First-principles data

At the RPBE ΔSCF on r2SCAN+rVV10 geometries level, a surface Ta atom (bonded to 3 N, and to O of the adsorbate; level with the adsorbate-free surface's top heavy atom; one of 3 alike) beside reacted iPrOH (split into C3H7O (on Ta) and H (on Ta)) on bare θ-TaN(0001), ending in Ta (adsorption density 1.12 nm⁻²) (remark: its lab check passed, but had no case like this; the surface is metastable, as it has a lower form; its calibration, in a metal, may not carry over; other products may be lower) shows a core-level Ta 4f7/2 binding energy (from the Fermi level, calibrated to one measured line) of 22.85 eV.

According to PBEsol ΔSCF on r2SCAN+rVV10 geometries, a surface Ta atom (bonded to H and 10 Ta, and to C of the adsorbate; 0.1 Å above the adsorbate-free surface's top heavy atom) beside intact adsorbed SiMe3(NHSiMe3) on Ta(110) (clean surface) (adsorption density 0.81 nm⁻²) (remark: its lab check passed, but had no case like this) has a core-level Ta 4f7/2 binding energy (from the Fermi level, calibrated to one measured line) of 22.03 eV and a core-level Ta 4f7/2 binding-energy shift (relative to the substrate's own line) of 0.46 eV.

According to HSE06 ΔSCF on r2SCAN+rVV10 geometries, a Ta atom (in C6H19N3OTa; bonded to O and 3 N, and to 2 O of the surface) of the adsorbed product of the step O-Ta(NMe2)4* + H2O → O-Ta(NMe2)3(OH)* + HNMe2 (earlier: Ta(NMe2)5 binds at O-H and loses NMe2 as HNMe2) on a-InGaZnO4 with OH coverage of 6.9 nm⁻² (adsorption density 0.86 nm⁻²) (remark: its lab check passed, but had no case like this; one small patch, and a learned potential made the glass; the surface is metastable, as it has a lower form; its calibration, in a metal, may not carry over; the product may have lower forms; less sure for a transition metal in a compound) has a core-level Ta 4f7/2 binding energy (from the vacuum level of the adsorbate-free surface, calibrated to one measured line) of 30.19 eV.

According to r2SCAN ΔSCF on r2SCAN+rVV10 geometries, a Ta atom (in C8H24N4Ta; bonded to 4 N, and to Cu of the surface) of the adsorbed product of the step Ta(NMe2)5 → Ta(NMe2)4* + NMe2* on Cu(111) (clean surface) (adsorption density 1.14 nm⁻²) (remark: its lab check passed, but had no case like this; its calibration, in a metal, may not carry over; the product may have lower forms; less sure for a transition metal in a compound) has a core-level Ta 4f7/2 binding energy (from the Fermi level, calibrated to one measured line) of 25.00 eV.

According to r2SCAN ΔSCF on r2SCAN+rVV10 geometries, a Ta atom (in C6H18N3Ta; bonded to 3 N, and to O of the surface) of the adsorbed product of the step O-Ta(NMe2)4* + H → O-Ta(NMe2)3* + HNMe2 (earlier: Ta(NMe2)5 binds at O-H and loses NMe2 as HNMe2) on SiO2(101) (α-cristobalite, single SiOH: 4.9 nm⁻²) (adsorption density 0.61 nm⁻²) (remark: its lab check passed, but had no case like this; its calibration, in a metal, may not carry over; the product may have lower forms; about the mean of a spin-split line; less sure for a transition metal in a compound) has a core-level Ta 4f7/2 binding energy (from the vacuum level of the adsorbate-free surface, calibrated to one measured line) of 29.70 eV.

According to HSE06 ΔSCF on r2SCAN+rVV10 geometries, a Ta atom (in C6H18N3Ta; bonded to 3 N, and to 2 O of the surface) of the adsorbed product of the step O-H* + O-Ta(NMe2)4* → (O)2Ta(NMe2)3* + HNMe2 (earlier: Ta(NMe2)5 binds at O-H and loses NMe2 as HNMe2) on a-Ta2O5 with OH coverage of 4.7 nm⁻² (adsorption density 0.79 nm⁻²) (remark: its lab check passed, but had no case like this; one small patch, and a learned potential made the glass; the surface is metastable, as it has a lower form; its calibration, in a metal, may not carry over; the product may have lower forms; less sure for a transition metal in a compound) has a core-level Ta 4f7/2 binding energy (from the vacuum level of the adsorbate-free surface, calibrated to one measured line) of 30.29 eV.